At the DFT-LDA level, LaAu2Ag2 in I4/mmm shows a DOS within ~0.2 eV of E_F of 0.423 states/eV per atom. At the r²SCAN level, Sb at the Al position in theta-Al2Cu in I4/mcm (3.12% Sb) shows a DOS within ~0.4 eV of E_F of 0.291 states/eV per atom.